{"formula": "densified amorphous SiO2", "case": "reaction Si-O + H2 → Si-H + H-O of one molecule with one Si-O bond, at one 1.65 Å bond picked for a low product, with the attacked Si bonded to 4 O, and the leaving O to 2 Si at an angle of 124° to the bond", "xc": "transition-state theory on r2SCAN+rVV10", "remark": "not checked against measurements; the glass is a bond-switching model; may be several orders of magnitude too high; no tunnelling or back reaction", "log10 of the rate constant in s⁻¹ (once the molecule is beside the bond, 25 °C)": -21.0, "log10 of the rate per bond in s⁻¹ (in equilibrium with the gas at 1 bar, 25 °C)": -30.9}
{"formula": "hydroxylated monoclinic HfO2(-111), with 2.3 terminal OH and 2.3 bridging OH per nm²", "case": "surface O atom (bonded to 2 Hf, and to Ge of the adsorbate; 0.7 Å below the adsorbate-free surface's top heavy atom) beside reacted GeCl4 (split into Cl3Ge (on Hf and O) and Cl (on Hf)), coverage 0.76 per nm²", "xc": "r2SCAN on r2SCAN+rVV10 geometries", "remark": "other products may be lower", "Bader charge of O (ground state) [e]": -1.27, "Bader charge of O (with the core hole, counting its charge) [e]": -0.78}
{"formula": "bilayer of GaSe-type GaInS2 (S-Ga-In-S from the bottom) on SnSe2 in AbC AbbA stacking", "case": "atomic planes listed from the bottom, A/B/C for anions, layers strained to share one in-plane unit cell", "xc": "rev-vdW-DF2", "remark": "not checked against measurements; sensitive to the choice of valence shells", "interlayer spacing between the facing atomic planes [Å]": 3.019}
{"formula": "InGaZnO₄ (amorphous)", "case": "O atom (bonded to 1 In, 1 Ga and 1 Zn; 3.99 Å from the defect) at an O vacancy holding one H (charge -1; as H on metal; the missing O was bonded to 2 In, 1 Ga and 1 Zn; nearest metals In at 1.8 Å, Zn at 1.9 Å, Ga at 2.3 Å, In at 2.6 Å and Zn at 3.0 Å)", "xc": "r²SCAN", "remark": "not checked against measurements; a learned potential made the glass; it may ionize in a larger cell; metals trap two of the electrons, and in HSE06 such forms are almost never as stable as charge +1; without the cell's charged background, about 0.2 eV higher per unit of positive charge; with the core hole its sign may differ", "initial-state O 1s binding-energy shift (relative to its element's mean in the defect-free film) [eV]": -0.63, "initial-state O 1s binding-energy shift (relative to the same atom without the defect) [eV]": -0.05}
{"formula": "Ag at the Σ3 (111)[1-10] symmetric tilt grain boundary in bcc W", "case": "substituting for W, 1.44 solute atoms per nm²", "xc": "PBEsol + Landauer transport", "remark": "the same calculation in r2SCAN missed its lab check on pure metals' clean boundaries; the functionals differ widely on the added resistance; may not be converged", "specific resistance added to the clean boundary's [fΩ m²]": -0.18, "specific resistance [fΩ m²]": 1.23, "mean electron reflection probability [%]": 53.4, "Landauer conductance per area [×10¹⁵ S/m²]": 0.4331}
{"formula": "Hf₀.₅Zr₀.₅O₂:Lu (Pca2₁, 6.25% cation-site substitution, 1.56% of O sites vacant for charge balance)", "case": "epitaxially strained to the (001) plane of the polar phase at +2% biaxial strain, in its own lowest-energy orientation, single Hf₁₅Zr₁₅Lu₂O₆₃ SQS", "xc": "LDA", "remark": "not checked against measurements", "shortest edge of the pseudocubic cell [Å]": 4.942, "middle edge of the pseudocubic cell [Å]": 5.107, "longest edge of the pseudocubic cell [Å]": 5.305}
{"formula": "amorphous gallium-zinc oxide (1:1 Ga:Zn)", "case": "O atom (bonded to 3 Ga at 1.84 to 1.98 Å), quenched structure 4, no defects", "xc": "r2SCAN with semicore states", "remark": "such values missed their lab check; a learned potential made the glass", "quadrupole coupling C_Q of ¹⁷O [MHz]": 5.12}
{"formula": "complex of one oxygen vacancy and 2 hydrogen atoms near the interface of orthorhombic-phase Hf₀.₅Zr₀.₅O₂(100) on amorphous Al₂O₃", "case": "z = 0.0 Å into amorphous Al₂O₃, with z = 0 at interface 1", "xc": "r²SCAN", "remark": "one site in one model; a lower structure may be missing; not checked against measurements", "binding energy (positive if bound) relative to 2 free H atoms (charge +2 before and after) [eV]": 5.07, "binding energy (positive if bound) relative to 2 free H atoms (Fermi level at mid-gap of orthorhombic Hf0.5Zr0.5O2) [eV]": 5.07}
{"formula": "clean TiN(100) slab", "case": "C atom (in CH3; bonded to 3 H, and to Ti of the surface) of the adsorbed product of the step AlMe2(OiPr) → AlMe(OiPr)* + Me*, coverage 0.86 × 10¹⁴ cm⁻²", "xc": "PBEsol ΔSCF on r2SCAN+rVV10 geometries", "remark": "not checked against measurements; the program warned about the relaxation's electronic state; the product may have lower forms; the hole is probably overscreened in this small cell", "core-level C 1s binding-energy shift (relative to C bonded to 3 H and Al in gaseous AlMe2(OiPr), after adding the adsorbate-free surface's work function) [eV]": -3.59}
{"formula": "Ge(111), with one H on each top Ge atom", "case": "etch step (*Ge)SiF3 + H2O(g) → *GeH + SiF3(OH)(g) (H2O breaking the last Si-Ge back bond), 1.25 nm² cell", "xc": "RPBE//r2SCAN+rVV10", "remark": "r2SCAN+rVV10 missed its lab check on barriers", "activation barrier (from the adsorbed state) [eV]": 1.34, "transition-state energy (relative to the separated reactants) [eV]": 1.49, "reverse barrier (from the adsorbed products) [eV]": 2.18, "overall barrier (largest rise from any state to a later one, desorption included) [eV]": 1.49}
{"formula": "C", "sg": "Fd-3m", "case": "S on C's site next to S on C's site, charge 0, atom: C with 4 C at 1.54 to 1.59 Å, 2.5 Å from the defect", "xc": "HSE06 ΔSCF on r2SCAN geometries", "remark": "such values missed their lab check; one k-point can split like atoms by about 0.3 eV", "core-level C 1s binding-energy shift (relative to the perfect crystal) [eV]": 0.12}
{"formula": "amorphous In-Ga-Zn oxide (In:Ga:Zn = 1:4:1)", "case": "O atom (neighbours Ga at 1.84 Å (which has 4 O), Zn at 1.88 Å (4 O), Ga at 1.93 Å (5 O)), defect-free, quenched sample 4, 1 eV broadening, energy scale calibrated to ZnO's measured peak", "xc": "r2SCAN with a full core hole", "remark": "such values missed their lab check; a learned potential made the glass", "onset of the O K-edge absorption (where the cross-section reaches 0.25 Mb) [eV]": 532.72, "centroid of the O K-edge absorption (over 528 to 548 eV) [eV]": 538.89, "peak energy of the O K-edge absorption (1st of 3 peaks) [eV]": 534.1, "peak energy of the O K-edge absorption (2nd of 3 peaks) [eV]": 537.6, "peak energy of the O K-edge absorption (3rd of 3 peaks) [eV]": 546.3}
{"formula": "monoclinic (P21/c) HfO2 with La on 3.12% of the cation sites, Y on 3.12% of the cation sites and compensating vacancies on 1.56% of the O sites", "case": "stress-free, one quasi-random Hf30LaYO63 cell", "xc": "HSE06", "remark": "not checked against measurements", "mean optical permittivity": 4.23}
{"formula": "hydroxylated tetragonal SrTiO₃(001), SrO-terminated, with 3.3 OH bridging two Sr and 3.3 lattice OH per nm²", "case": "etch step *Ti + *OH + HF(g) + NH3(g) → *Ti-F + H2O(g) + NH3(g) (HF turning OH into H2O, with NH3 as the proton's relay, with its F going to Ti), simulation cell with a 1.21 nm² cross-section parallel to the surface", "xc": "ωB97M-V//r2SCAN+rVV10", "remark": "not checked against measurements; a higher saddle may lie on the way; the saddle covers only a later part of the step; the saddle covers only part of the step; the surface is metastable, as it has a lower form", "reverse barrier (from the adsorbed products) [eV]": 0.14}
{"formula": "β-Ga₂O₃", "sg": "C2/m, No. 12", "case": "Fe_{Ga}-C_{O}, charge +1, spin 2, on the Ga site with 6 O at a mean 2.00 Å and the O site with 3 Ga at a mean 1.87 Å, about Cs symmetry, nucleus: O with 3 Ga at 1.83 to 2.08 Å and 1 Fe at 2.10 Å, 2.1 Å from the atom with the most spin, mean of 2 alike", "xc": "HSE06", "remark": "may be spin-contaminated", "principal ¹⁷O hyperfine value (smallest in size) [MHz]": -7.60, "principal ¹⁷O hyperfine value (middle in size) [MHz]": -8.28, "principal ¹⁷O hyperfine value (largest in size) [MHz]": -14.8, "core-polarization part of the isotropic ¹⁷O hyperfine coupling [MHz]": 1.29}
{"formula": "gaseous Hf(NMe2)3(NSi2H6)", "case": "name: tris(dimethylamido)(disilylamido)hafnium", "xc": "G0W0@ωB97X-D3(BJ)//ωB97X-D3(BJ)", "remark": "not checked against measurements", "binding energy of occupied level 13 (counted from the highest, with levels of like energy grouped) [eV]": 15.0, "binding energy of occupied level 14 (counted from the highest, with levels of like energy grouped) [eV]": 15.4, "binding energy of occupied level 15 (counted from the highest, with levels of like energy grouped) [eV]": 16.0, "binding energy of occupied level 16 (counted from the highest, with levels of like energy grouped) [eV]": 16.7, "binding energy of occupied level 17 (counted from the highest, with levels of like energy grouped) [eV]": 18.0, "binding energy of occupied level 18 (counted from the highest, with levels of like energy grouped) [eV]": 19.8}